HSE06 on r2SCAN geometries predicts that the (110) antiphase boundary in CdSe (F-43m) (after sliding sideways from the ideal structure, repeated every 30 Å) (remark: not checked against measurements) has a calculated band gap reduction of 1.055 eV, a ΔE_VBM (E_VBM minus that of the perfect crystal) of 0.973 eV, a CBM shift relative to the perfect crystal of -0.081 eV and a calculated Eg without the fault of 1.486 eV.
r2SCAN predicts that the (0001) I1 intrinsic stacking fault in BeO (P6_3mc) (under 3% compressive strain along the plane's normal, counting the work against that constant stress, repeated every 49 Å) (remark: not checked against measurements) has a calculated band gap reduction of 0.035 eV, a ΔE_VBM (E_VBM minus that of the perfect crystal) of 0.011 eV and a CBM shift relative to the perfect crystal of -0.024 eV.
HSE06 on r2SCAN geometries predicts that the intrinsic I2 fault on the (0001) plane in ZnO (P6_3mc) (under 3% tensile strain along the plane's normal, counting the work against that constant stress, repeated every 48 Å) (remark: not checked against measurements) has a calculated band gap reduction of 0.042 eV, a ΔE_VBM (E_VBM minus that of the perfect crystal) of 0.022 eV, a CBM shift relative to the perfect crystal of -0.019 eV and a calculated Eg without the fault of 2.428 eV.
HSE06 on r2SCAN geometries gives the coherent twin boundary with (111) as the twin plane in GaSb (F-43m) (a rotation twin, under 2% tensile biaxial strain in the plane, repeated every 35 Å) (remark: not checked against measurements; a shift away from the gap comes only from the repetition) a calculated band gap reduction of -0.005 eV, a ΔE_VBM (E_VBM minus that of the perfect crystal) of 0.001 eV and a CBM shift relative to the perfect crystal of 0.006 eV.
TASK on r2SCAN geometries predicts that the intrinsic stacking fault (ISF) on (111) in InP (F-43m) (under 3% compressive strain along the plane's normal, counting the work against that constant stress, repeated every 46 Å) (remark: not checked against measurements; a shift away from the gap comes only from the repetition) has a calculated band gap reduction of -0.022 eV, a ΔE_VBM (E_VBM minus that of the perfect crystal) of -0.009 eV and a CBM shift relative to the perfect crystal of 0.014 eV.
r2SCAN predicts that the coherent twin boundary with (111) as the twin plane in BN (F-43m) (a rotation twin, under 2% tensile biaxial strain in the plane, repeated every 36 Å) (remark: not checked against measurements; a shift away from the gap comes only from the repetition) has a calculated band gap reduction of -0.061 eV, a ΔE_VBM (E_VBM minus that of the perfect crystal) of -0.006 eV and a CBM shift relative to the perfect crystal of 0.055 eV.
r2SCAN gives the intrinsic stacking fault (ISF) on (111) in SiC (F-43m) (under 2% compressive biaxial strain in the plane, repeated every 51 Å) (remark: not checked against measurements; a shift away from the gap comes only from the repetition; not converged with the faults' spacing) a calculated band gap reduction of 0.017 eV, a ΔE_VBM (E_VBM minus that of the perfect crystal) of 0.052 eV and a CBM shift relative to the perfect crystal of 0.034 eV.
TASK on r2SCAN geometries predicts that the intrinsic stacking fault (ISF) on (111) in Ge (Fd-3m) (repeated every 46 Å) (remark: not checked against measurements) has a calculated band gap reduction of 0.120 eV, a ΔE_VBM (E_VBM minus that of the perfect crystal) of 0.039 eV and a CBM shift relative to the perfect crystal of -0.081 eV.
TASK on r2SCAN geometries gives the coherent twin boundary on (111) in InSb (F-43m) (a rotation twin, under 3% compressive strain along the plane's normal, counting the work against that constant stress, repeated every 36 Å) (remark: not checked against measurements; a shift away from the gap comes only from the repetition) a calculated band gap reduction of -0.006 eV, a ΔE_VBM (E_VBM minus that of the perfect crystal) of -0.001 eV and a CBM shift relative to the perfect crystal of 0.006 eV.
HSE06 on r2SCAN geometries predicts that the coherent twin boundary through the cations on (111) in PbSe (Fm-3m) (repeated every 28 Å) (remark: not checked against measurements; a shift away from the gap comes only from the repetition) has a calculated band gap reduction of -0.035 eV, a ΔE_VBM (E_VBM minus that of the perfect crystal) of -0.050 eV and a CBM shift relative to the perfect crystal of -0.015 eV.
HSE06 on r2SCAN geometries gives the inversion boundary (IDB* model) with (10-10) boundary plane in GaN (P6_3mc) (repeated every 30 Å) (remark: not checked against measurements; a shift away from the gap comes only from the repetition) a calculated band gap reduction of -0.001 eV, a ΔE_VBM (E_VBM minus that of the perfect crystal) of 0.011 eV and a CBM shift relative to the perfect crystal of 0.013 eV.
TASK on r2SCAN geometries gives the intrinsic stacking fault (ISF) on (111) in CdTe (F-43m) (under 2% compressive biaxial strain in the plane, repeated every 42 Å) (remark: not checked against measurements; a shift away from the gap comes only from the repetition) a calculated band gap reduction of -0.005 eV, a ΔE_VBM (E_VBM minus that of the perfect crystal) of 0.003 eV and a CBM shift relative to the perfect crystal of 0.008 eV.
r2SCAN predicts that the coherent twin boundary with (111) as the twin plane in ZnS (F-43m) (a rotation twin, under 2% compressive biaxial strain in the plane, repeated every 34 Å) (remark: not checked against measurements; a shift away from the gap comes only from the repetition) has a calculated band gap reduction of -0.003 eV, a ΔE_VBM (E_VBM minus that of the perfect crystal) of 0.002 eV and a CBM shift relative to the perfect crystal of 0.005 eV.
r2SCAN predicts that the (110) antiphase domain boundary with a lateral shift in InAs (F-43m) (after sliding sideways from the ideal structure, repeated every 30 Å) (remark: not checked against measurements; a shift away from the gap comes only from the repetition) has a calculated band gap reduction of 0.055 eV, a ΔE_VBM (E_VBM minus that of the perfect crystal) of 0.136 eV and a CBM shift relative to the perfect crystal of 0.080 eV.
r2SCAN gives the intrinsic stacking fault (ISF) on (111) in ZnTe (F-43m) (under 2% tensile biaxial strain in the plane, repeated every 49 Å) (remark: not checked against measurements; a shift away from the gap comes only from the repetition) a calculated band gap reduction of -0.017 eV, a ΔE_VBM (E_VBM minus that of the perfect crystal) of -0.008 eV and a CBM shift relative to the perfect crystal of 0.009 eV.
r2SCAN gives the coherent twin boundary on (111) in AlAs (F-43m) (a rotation twin, under 2% compressive biaxial strain in the plane, repeated every 36 Å) (remark: not checked against measurements; a shift away from the gap comes only from the repetition) a calculated band gap reduction of -0.045 eV, a ΔE_VBM (E_VBM minus that of the perfect crystal) of 0.010 eV and a CBM shift relative to the perfect crystal of 0.054 eV.
r2SCAN predicts that the intrinsic I2 fault on the (0001) plane in AlN (P6_3mc) (under 2% compressive biaxial strain in the plane, repeated every 50 Å) (remark: not checked against measurements) has a calculated band gap reduction of 0.771 eV, a ΔE_VBM (E_VBM minus that of the perfect crystal) of 0.139 eV and a CBM shift relative to the perfect crystal of -0.632 eV.
r2SCAN predicts that the intrinsic stacking fault (ISF) on (111) in ZnSe (F-43m) (under 2% tensile biaxial strain in the plane, repeated every 45 Å) (remark: not checked against measurements; a shift away from the gap comes only from the repetition) has a calculated band gap reduction of -0.018 eV, a ΔE_VBM (E_VBM minus that of the perfect crystal) of -0.008 eV and a CBM shift relative to the perfect crystal of 0.011 eV.
TASK on r2SCAN geometries gives the coherent twin boundary on (111) in AlSb (F-43m) (a rotation twin, under 2% tensile biaxial strain in the plane, repeated every 36 Å) (remark: not checked against measurements; a shift away from the gap comes only from the repetition) a calculated band gap reduction of 0.060 eV, a ΔE_VBM (E_VBM minus that of the perfect crystal) of -0.002 eV and a CBM shift relative to the perfect crystal of -0.062 eV.
HSE06 on r2SCAN geometries gives the cubic stacking inclusion, four layers thick, on (0001) in InN (P6_3mc) (both faces together, repeated every 57 Å) (remark: not checked against measurements) a calculated band gap reduction of 0.174 eV, a ΔE_VBM (E_VBM minus that of the perfect crystal) of 0.108 eV, a CBM shift relative to the perfect crystal of -0.066 eV and a calculated Eg without the fault of 0.679 eV.
HSE06 on r2SCAN geometries predicts that the coherent twin boundary on (111) in Si (Fd-3m) (under 2% tensile biaxial strain in the plane, repeated every 34 Å) (remark: not checked against measurements; a shift away from the gap comes only from the repetition) has a calculated band gap reduction of -0.012 eV, a ΔE_VBM (E_VBM minus that of the perfect crystal) of -0.004 eV and a CBM shift relative to the perfect crystal of 0.007 eV.
TASK on r2SCAN geometries gives the (111) nanotwin three interplanar spacings thick in GaAs (F-43m) (both faces together, repeated every 59 Å) (remark: not checked against measurements; a shift away from the gap comes only from the repetition) a calculated band gap reduction of 0.006 eV, a ΔE_VBM (E_VBM minus that of the perfect crystal) of 0.015 eV and a CBM shift relative to the perfect crystal of 0.009 eV.